Calculated properties

wurtzite BeO, boron dopant on a beryllium site neighboring a boron dopant on a beryllium site, charge -2, C1 symmetry, local vibrational mode: the 2nd highest of 2 by HSE06 at r2SCAN's lattice (remark: its lab check passed, but had no case like this) => harm. freq. 1222 cm⁻¹
a-SiO$_2$ with a free-OH surface coverage of 1.4 groups/nm², etch step (*O)2SiF2 + HF(g) → (*O)SiF3 + *OH (HF breaking the Si-O back bond, with a neighbouring group of the surface as the proton's relay; once the site has reacted with 1 HF), reacting Si: initial d(Si-F) = 1.58, 1.58 Å, d(Si-O) = 1.59, 1.60 Å, 1.60 Å bond broken, 1.45 nm² supercell by r2SCAN+rVV10 (remark: not checked against measurements; one patch of a glass that a learned potential made; one site of one small amorphous model; other bonds change too; the surface is metastable, as it has a lower form) => product energy relative to the separated reactants -0.07 eV
amorphous mixed oxide of indium, gallium and zinc in the atomic proportions 2:1:3, O atom (bonded to 3 In and 2 Zn; to 3 In and 1 Zn without the defect; 2.75 Å from the defect) at an O vacancy (charge 0; the missing O was bonded to 2 In and 2 Zn; nearest metals Zn at 1.4 Å, In at 1.8 Å, Zn at 1.9 Å, In at 2.5 Å and In at 3.5 Å) by HSE06 on r2SCAN geometries (remark: such values missed their lab check; a learned potential made the glass) => ¹⁷O quadrupolar coupling constant C_Q 2.22 MHz
outward diffusion of N at the Al-terminated γ-TiAl(110) surface, indices of the four-atom cell, 1.5 N atoms/nm², from its most stable site up to 2.15 Å deep to that on the surface by r2SCAN+rVV10 + harmonic transition-state theory on rescaled rev-vdW-DF2 geometries and vibrations (remark: not checked against measurements; the slab may have a lower magnetic state) => log10 k (k in s⁻¹) at 200 °C -8.7, log10 k (k in s⁻¹) at 300 °C -4.9, log10 k (k in s⁻¹) at 400 °C -2.2
bare β-Si3N4(0001), surface N atom (bonded to 2 Si, and to C of the adsorbate; 0.3 Å below the adsorbate-free surface's top heavy atom) beside reacted CHF3 (split into CHF (on N) and 2 × F (on Si)), coverage 0.67 per nm² by r2SCAN ΔSCF on r2SCAN+rVV10 geometries (remark: its lab check passed, but had no case like this; the surface is metastable, as it has a lower form; other products may be lower; less sure, as electrons probably drifted into a level that the hole pulls down) => N 1s core-level binding energy (CLBE, from the surface's pre-adsorption vacuum level, aligned to one measured peak) 405.24 eV, N 1s CLS relative to the substrate component 2.61 eV, relaxation contribution to the N 1s chemical shift with respect to the substrate peak 0.11 eV
the aqueous conversion of [AsO2(HPO4)(OH)]²⁻ (tetrahedral, singlet, ligand bound by 1 phosphoryl O, protonated at phosphoryl O) to [As(PO4)(OH)4]²⁻ (trigonal bipyramidal, singlet, ligand bound by 1 phosphoryl O), balanced by liquid water; ligand, in any protonation state: phosphate by ωB97M-V/SMD//B3LYP-D4 with no outer waters (remark: not checked against measurements) => ΔG°(25 °C) 27.1 kJ mol⁻¹
clean (111) surface of platinum, surface Pt atom (bonded to 3 Pt, and to 2 C and Al of the adsorbate; 1.8 Å above the adsorbate-free surface's top heavy atom) beside the adsorbed product of the step AlMe2* → AlMe* + Me* (earlier: AlMe3 monomer dissociates at its bond to Me), at a coverage of 0.94/nm² by r2SCAN on r2SCAN+rVV10 geometries (remark: one Me had left the Al atom beforehand, which the equation doesn't show; the program warned about the relaxation's electronic state; the product may have lower forms) => Bader atomic charge q(Pt) in the electronic ground state -0.24 e, final-state partial charge on Pt from Bader analysis, including the charge of the core hole -0.15 e
zinc-blende GaP (F$\bar{4}$3m), iridium dopant on a gallium site by DFT (r2SCAN) => closest iridium–phosphorus distance, charge state -1 2.28 Å, magnitude of the Ir displacement from its lattice site for defect charge -1 0.15 Å
a-GaZnO (Ga:Zn = 1:2), Zn atom (bonded to 4 O; 3.63 Å from the defect) at interstitial H (charge -1; as H on metal; nearest metals Ga at 1.6 Å, Ga at 2.4 Å, Zn at 3.0 Å, Zn at 3.2 Å and Zn at 3.3 Å) by DFT (r2SCAN) (remark: such values missed their lab check; a learned potential made the glass; usually not the lowest form at this charge; includes a lasting rearrangement of the glass) => ⁶⁷Zn NMR quadrupolar coupling parameter C_Q 33.1 MHz, asymmetry parameter of the nuclear quadrupole interaction 0.34
slab model of the tetragonal Hf$_{0.5}$Zr$_{0.5}$O$_2$ (100) surface (P42/nmc, free-standing, 8 cation layers), indexed with a = 3.6 Å, b = 3.6 Å, c = 5.2 Å, alternating Hf/Zr layers, coverage of 1 H$_2$O per 37 Å² surface cell on each side by r2SCAN+rVV10 (remark: the same calculation in HSE06 missed its lab check; it may have no barrier to the lower form; sensitive to the arrangement of H; only metastable; the k-mesh can miss a band edge) => ionization energy from the bulk VBM averaged over both surfaces 6.79 eV
amorphous mixed oxide of indium, gallium and zinc in the atomic proportions 2:1:1, O atom (bonded to 3 In and 1 Ga; 3.38 Å from the defect) at an O vacancy holding one H (charge +1; as H on metal; the missing O was bonded to 1 In, 2 Ga and 1 Zn; nearest metals Ga at 1.8 Å, Zn at 1.8 Å, In at 2.2 Å, Ga at 2.9 Å and In at 3.7 Å) by LAK on r2SCAN geometries (remark: such values missed their lab check; a learned potential made the glass; the sign means little, as η is near 1) => ¹⁷O quadrupolar coupling constant C_Q -3.63 MHz
cubic Y$_2$O$_3$ (Ia$\bar{3}$), antimony dopant on an yttrium site, 6-fold O-coordinated Y site, mean distance 2.28 Å, total magnetic moment 0 μB for q = 0 and 1 μB for q = -1, metastable configuration for q = 0 by DD-r2SCAN (remark: one charge is never the lowest (negative U)) => (0/-1) level relative to the valence band maximum 5.23 eV, (0/-1) level's depth below the conduction band minimum 1.59 eV